Simulation summary

Formula & Space group & Case & Method & Result \\
\hline
TiS2 & I41/amd & Mn substituting for Ti, 1 in 8 & DFT-PBEsol & total spin magnetic moment of the cell 2.942 μB; maximum local spin moment 2.613 μB \\
U2Co2In & P4/mbm & La substituting for U, 1 in 12 & r²SCAN+rVV10 & substitutional energy -0.47 eV \\